formula; case; theory; remark; ΔE_mix vs. isostructural 2D AlN and 2D AlP [meV per atom]
Al2PN; sheet; LDA; doubtful: it includes the strain energy of another functional's geometry; 179.4